Simulation summary

1. HfO2:La,W (6.25 and 3.12 cat%, respectively) in the monoclinic P21/c phase, fully relaxed, single Hf29La2WO64 SQS: r²SCAN (remark: not checked against measurements) short lattice constant of the pseudocubic cell 5.155 angstrom, intermediate pseudo-cubic cell parameter 5.208 angstrom, largest pseudocubic lattice parameter 5.340 angstrom
2. loss of one H atom from adsorbed C2H2 to the Rh(211) surface, leaving CHC* and H*: rev-vdW-DF2 (remark: this method missed its lab check) ETS − EIS, with the adsorbed reactant as initial state 0.21 eV, transition-state energy relative to the gas-phase reactant -2.94 eV
3. amorphous SiO2 surface with an OH density of 4.1 nm⁻², BCl3 adsorbed, 1.45 nm² periodic slab model: transition-state theory on HSE06-D3(BJ)//r2SCAN+rVV10 (remark: not checked against measurements; one patch of a glass that a learned potential made; the slab has a lower form) Arrhenius activation energy for molecular desorption (250 °C) 0.81 eV, log10 of the first-order rate constant for molecular desorption in s⁻¹ at 150 °C 7.6, log10 of the first-order rate constant for molecular desorption in s⁻¹ at 250 °C 9.4, log10 of the first-order rate constant for molecular desorption in s⁻¹ at 350 °C 10.7, log10 of the first-order rate constant for molecular desorption in s⁻¹ at 450 °C 11.6
4. zinc blende GaP, N-on-P substitution, charge 0, Td symmetry, local vibrational mode: the only one, 3-fold degenerate: RPBE at r2SCAN's lattice vibrational wavenumber in the harmonic approximation using a cell with 64 sites and a single k point 477 cm^-1
5. fifth transition state in the aqueous cleavage of the Ta-O bond of TaO(OH)2-OTaO(OH)2 (a cluster model of Ta2O5) by two HF, 3 further explicit waters, etchant at 1 mol/L, its parts already together, a path on which the metal first binds the new group; at this point: 2 H transfers: B3LYP-D4/C-PCM length of the Ta–O bond to the leaving group 2.244 angstrom, magnitude of the imaginary frequency ν‡ 483 cm^-1
6. amorphous gallium-zinc oxide (5:1 Ga:Zn), O atom (bonded to 2 Ga and 1 Zn; 3.75 Å from the defect) at interstitial H (charge +1; as a hydroxyl; nearest metals Ga at 2.4 Å, Zn at 2.4 Å, Ga at 2.6 Å, Ga at 3.1 Å and Ga at 3.2 Å): r²SCAN (remark: such values missed their lab check; a learned potential made the glass) ¹⁷O C_Q 5.38 MHz, electric field gradient asymmetry parameter 0.56
7. freestanding (111)-oriented Hf0.5Zr0.5O2 thin film 5 cation layers thick, cut from the ferroelectric orthorhombic Pca2_1 phase, polar axis: c, ordering: alternate Hf and Zr planes, adsorbate loading per face: 5 H2O per 45 Å²: r2SCAN+rVV10 (remark: not checked against measurements) average M–(μ_2-OH) bond length at the P− surface 2.15 angstrom, ⟨q_Bader⟩ for OH coordinated by 2 cations on the negative polar face -0.69 e, mean Bader charge of H2O bound to no cations (at the polarization's negative face) 0.00 e, ⟨d(M–H2O)⟩ for H2O bound to 1 cation on the P− face 2.24 angstrom, average Bader charge qB of H2O attached to 1 cation on the negatively polarised face 0.01 e
8. Chevrel-phase Mo3Se4, r2SCAN lattice parameters and atomic positions: PBEsol + Boltzmann transport with a constant mean free path (remark: the same calculation in r2SCAN missed its lab check) apparent carrier concentration from the magnitude of the mean Hall coefficient at 295 K 0.815 ×10²² cm⁻³, Hall-effect mobility at 295 K per nm of carrier mean free path 1.22 cm²/(V s)
9. reaction PH2(g) + e⁻ → PH⁺(g) + H(g) + 2e⁻: PBE0-D3(BJ)//ωB97X-D3(BJ) (remark: not checked against measurements) reaction threshold energy from thermochemistry at 0 K 13.45 eV
10. monoclinic HfO2 (P2_1/c), Mo-on-Hf substitution, charge -1, spin 3/2, about C1 symmetry, nucleus: O with 2 Hf at 2.02 to 2.10 Å and 1 Mo at 2.11 Å, 2.11 Å from the atom with the most spin: HSE ¹⁷O A-tensor eigenvalue of smallest magnitude -0.05 MHz, ¹⁷O HFC principal value Aii (second largest in magnitude) 2.11 MHz, ¹⁷O HFC principal value Aii (greatest in magnitude) 5.00 MHz, core correction A1c to the ¹⁷O Fermi-contact hyperfine coupling 0.97 MHz
11. HfO2 (polar orthorhombic, No. 29) doped with Y and Nb on 6.25% and 6.25% of the cation sites respectively, (001) film, 0% epitaxial strain, one Hf28Y2Nb2O64 SQS supercell: LDA (remark: not checked against measurements) lattice parameter a 5.189 angstrom, b 4.989 angstrom, c 5.009 angstrom
12. [Al(H2O)6]³⁺(aq) + CHO2⁻(aq) ⇌ [Al(CHO2)(H2O)5]²⁺(aq) + H2O, ligand, in any protonation state: formate: PBE0-D3(BJ)/SMD//B3LYP-D4 with no outer waters (remark: the same calculation in ωB97M-V/SMD missed its lab check; the method's mean absolute error on like measurements is 8.8 log units) log10 of the complex formation constant at 25 °C 11.6
13. underdense amorphous InGaZnO4 of density 5.53 g/cm³, O atom (neighbours Zn at 1.87 Å (which has 4 O), Zn at 1.89 Å (4 O), In at 2.12 Å (5 O); 2.62 Å from the defect) at interstitial H (charge 0; as H on metal; nearest metals Zn at 1.7 Å, In at 2.4 Å, Zn at 2.7 Å, Zn at 3.0 Å and Zn at 3.8 Å): LAK on r2SCAN geometries (remark: a learned potential made the glass; the structure isn't a minimum in HSE06; this form is never the stable one in HSE06) Fermi contact coupling A_iso of ¹⁷O -32.7 MHz, ¹⁷O hyperfine tensor eigenvalue closest to zero -9.0 MHz, intermediate-magnitude principal component of the oxygen-17 hyperfine interaction -9.3 MHz, largest-magnitude principal component of the oxygen-17 hyperfine interaction -79.9 MHz
14. gas-phase dissociative ionization e⁻ + InH2(NMe3) → InH2⁺ + NMe3 + 2 e⁻: B2GP-PLYP-D3(BJ)//ωB97X-D3(BJ) (remark: not checked against measurements) reaction threshold energy from thermochemistry at 0 K 7.48 eV
15. the reaction Mo(NH3)Br2* → Mo(NH3)Br* + Br* on Mo/N-terminated β-Mo2N(001): RPBE//rev-vdW-DF2 ETS − EIS, with the adsorbed reactant as initial state 0.59 eV
16. gas-phase reaction [AlCl2(OH)]2 → 2 AlCl2(OH): a collision-limit estimate on ωB97M-V//PBE0-D3(BJ) (remark: not checked against measurements) upper bound on log10(k∞/s⁻¹) at 200 °C -8.8, upper bound on log10(k∞/s⁻¹) at 300 °C -3.7, upper bound on log10(k∞/s⁻¹) at 400 °C -0.1
17. bare tungsten(110), reaction MoCl5 → MoCl4* + Cl* at a full inhibitor layer of 2,2,6,6-tetramethyl-3,5-heptanedione (enol) (bound by Hthd → C11H19O2* + ½ H2; 1.3 per nm²), less one molecule per cell,, 1.48 nm² periodic slab model: optB88-vdW//r2SCAN+rVV10 (remark: not checked against measurements; an unconfirmed saddle) transition-state energy relative to the separated reactants -6.31 eV, shift of the transition-state energy by the inhibitor, inhibited less uninhibited surface, each at its best site -0.31 eV
18. romarchite (SnO), Rh-on-Sn substitution, using elemental reference phases for the atomic chemical potentials: rev-vdW-DF2 with HSE06 band edges (remark: an unsure finite-size correction; not checked against measurements) formation energy with the Fermi level at midgap 3.02 eV, stable charge state q at midgap EF -1 e
19. an isolated pair of neutral P and Sr atoms, lowest electronic state found, head-on collision, by centre-of-mass energy: scalar-relativistic MP2 (remark: not checked against measurements) minimum approach distance at an energy of 1 eV 2.083 angstrom, minimum approach distance at an energy of 3 eV 1.905 angstrom, minimum approach distance at an energy of 10 eV 1.627 angstrom, minimum approach distance at an energy of 30 eV 1.342 angstrom, minimum approach distance at an energy of 100 eV 1.048 angstrom, minimum approach distance at an energy of 300 eV 0.768 angstrom
20. 3C-SiC (F-43m), Y-on-Si substitution, defect charge -1, carrier-phonon scattering not included: HSE06 (partly with r2SCAN force constants) + T-matrix and Boltzmann transport (remark: the same calculation in r2SCAN missed its lab check on dopants that give free carriers; the defect's scattering is probably a little low; may not be converged in the phonon mesh; rough, as it's largely extrapolated to long waves; from a small supercell, whose images affect the defect strongly) phonon thermal conductivity at room temperature and a defect density of 1 × 10²¹ cm⁻³ 68.0 W/(m K)
21. F-43m 3C-SiC with Ge impurities filling 3.7% of the Si sites (N_Ge = 1.8×10²¹ cm⁻³), periodic charge-neutral doping, pristine r2SCAN lattice constants, SOC not included: HSE06 on r2SCAN geometries (remark: not checked against measurements) CB velocity ratio (doped/undoped, corrected for zone folding, at the EF expected for 1 e⁻ per dopant) 1, Bloch character of the unfolded conduction band at the filling level for one electron per dopant atom 99 %, Ge-projected weight of the conduction band at the EF expected for one electron per dopant 2.7 %, contribution of the replaced host atom to the conduction band before doping, at the Fermi level for one electron per dopant 2.5 %
22. gaseous RhCp(CO)(N2): ωB97M-V//PBE0-D3(BJ) ground-state spin multiplicity 1
23. reaction CHOH* → CH* + OH* on Ir(111) precovered with 7.8 CH per nm², periodic surface cell of 1.03 square nanometres: r2SCAN+rVV10//rev-vdW-DF2 (remark: not checked against measurements) ΔE of reaction with adsorbates at infinite separation -0.10 eV
24. gas-phase dissociative ionization e⁻ + AuMe3(PMe3) → AuMe3⁺ + PMe3 + 2 e⁻: PBE0-D3(BJ)//ωB97X-D3(BJ) (remark: not checked against measurements) reaction threshold energy from thermochemistry at 0 K 9.91 eV